When triclinic K$_2$AuSbCl$_6$ [P1] is calculated with r2SCAN+rVV10, the electron mass (at 19° from [11−1]) is 0.87 m_e, the electron mass (at 27° from the normal to the ab plane) is 1.5 m_e and the electron mass (at 22° from the normal to the ac plane) is 1.8 m_e.
We ran r2SCAN+rVV10 on C20H26N4O6S2 [P-1] and found that its electron mass (at 14° from b) is 0.49 m_e and its electron mass (at 15° from the normal to the bc plane) is 4.5 m_e.
When ZnH4C4O4 [C2] is calculated with DFT-r2SCAN, the electron mass (at 2° from a) is 2.3 m_e, the electron mass (at 2° from the normal to the ab plane) is 4.2 m_e and the electron mass (along b) is 4.5 m_e.
When monoclinic C$_7$H$_7$ClCoN$_2$O$_4$ [C2/c] is calculated with r2SCAN+rVV10, the electron mass (along c) is 3.8 m_e.
We ran r2SCAN+rVV10 on hexagonal Cs$_4$Na$_2$BiAs [P$\bar{6}$m2] and found that its electron mass (in the ab plane) is 0.15 m_e and its electron mass (along c) is 0.23 m_e.
We ran DFT-r2SCAN on AcScWO6 [P-31c] and found that its electron mass (in the ab plane) is 3.1 m_e and its electron mass (along c) is 2.3 m_e.
When K2GeTeS2 [C2/m] is calculated with r2SCAN+rVV10, the electron mass (along b) is 0.78 m_e, the electron mass (at 16° from the normal to the ab plane) is 0.79 m_e and the electron mass (at 16° from a) is 1.6 m_e.
We ran DFT-r2SCAN on triclinic AuO(OH) [P$\bar{1}$] and found that its electron mass (at 9° from [111]) is 0.66 m_e, its electron mass (at 11° from [01−1]) is 1.3 m_e and its electron mass (at 15° from a) is 2.2 m_e.